DFT results

At the r2SCAN+U+rVV10 level, MgMnO3 in R-3 shows a modulus of rigidity of 105 GPa and a Young's modulus E of 265 GPa.
At the r2SCAN level, Fe6MgGe6 in P6/mmm shows a bulk modulus B0 of 127 GPa.
According to r2SCAN, with faces that a learned potential relaxed and DFT didn't, Ca2Ge3O8 in C2/m has an E_form of a 5 nm particle from MLFF-relaxed slabs not re-relaxed in DFT of -2.264 eV per atom.
According to a hydrogen-like model (on r2SCAN's band mass), Li_i in Y2Ba2O5 in C2/m (remark: a hydrogen-like estimate) has a defect donor level below the conduction band edge of 0.04 eV and a min(ET − EV, EC − ET) for the deepest defect level of 0.04 eV.
According to PBEsol, at the ground state's structure, zircon-type LuPO4 has a Ce(III) 5d level depth below EC (est.) of 0.92 eV.
According to r2SCAN, ZnTi4N2 in P63/mmc (remark: the magnetic order is undecided) has a net magnetization of 0.10 μ_B/atom.
According to r2SCAN, SrB6 in Pm-3m has a heat of formation of -0.53 eV per atom. When SrB6 (Pm-3m) is measured, the formation enthalpy is -0.312 eV/atom (298 K).
At the r2SCAN level, a Rh2LiAs(111) slab in Fm-3m shows a work function Φ of 3.10 eV.
At the r2SCAN+rVV10 level, ordered In0.125Al0.875Si2O6 in P1 shows a cell volume per atom of 12.2 Å^3/atom.
At the HSE06 level, BeGeN2 in Pna21 shows a heat of formation of -0.69 eV per atom.
At the r2SCAN level, a stannite-type ZnCu2GeS4(110) slab (remark: on (110), next to S and Zn) shows a dissociative adsorption barrier of gas-phase H2 (r2SCAN) of 0.694 eV, an Ea(H2* dissociation, r2SCAN) of 0.79 eV and an ETS for H2 dissociation in r2SCAN of 0.69 eV.
According to r2SCAN+rVV10, Tl2BiSbTe4 in P2/m has a volumetric mass density of 7.63 g/cc, a decomposition energy (negative if stable) of 2 meV per atom and a cohesive energy Ec of 2.80 eV per atom.
According to r2SCAN+U, V_O⁰ in CrSmGeO5 in Pbam (remark: 4f moments left out) has a vacancy-induced Δμ_tot of 0.00 μ_B.
According to r2SCAN+rVV10, Pt3Sn2OsTe6 in P-3m1 has a volumetric mass density of 9.96 g/cc, a decomposition energy (negative if stable) of 131 meV per atom, a cohesive energy Ec of 4.38 eV per atom and a DOS(EF) of 0.21 per eV per atom.
At the an optimally tuned hybrid (PBE-based) level, ZnK2GeO4 in Pca21 shows a tuned fraction of short-range exact exchange of 29.8 % and a WF spread Ω for the orbital used to tune the hybrid of 1.00 Å².
According to r2SCAN, Y3Zr2N4 in P-3m1 has a modulus of rigidity of 76 GPa and a Young's modulus E of 194 GPa.
At the HSE06, as a correction to r2SCAN+rVV10 level, a BeZn3O4(110) slab in I-42m shows an ionization potential from the HSE06 hybrid functional of 7.15 eV and a hybrid-functional (HSE06) electron affinity at the most stable facet of 3.75 eV.
According to HSE06, Nd4Ga2O9 in P21/c (remark: 4f levels left out) has a calculated lowest direct bandgap of 5.18 eV and a calculated band gap including spin-orbit coupling of 5.17 eV.
At the r2SCAN level, ordered AgBSe0.5S1.5 in C2 shows a net magnetization of 0.00 μ_B/atom.
According to r2SCAN, a GaLi5Ge2O8(012) slab in Pc has a surface energy per unit area of 0.94 J/m2.
At the RPA, on RPBE's structures level, the (10-14) surface of TiTaC2 in R-3m shows a CO adsorption energy E_ads calculated within the random-phase approximation (RPA) of -0.54 eV.
At the HSE06 level, PbBiVO5 in P-1 shows a calculated band-gap energy of 4.00 eV.
At the r2SCAN level, PrIr2Zn9 in I41/amd shows a cell volume per atom of 15.8 Å^3/atom.
At the G0W0 from r2SCAN, before the exciton level, AlLu3O6 in R-3 shows a calculated G₀W₀ quasiparticle gap (excitonic effects neglected) of 6.74 eV.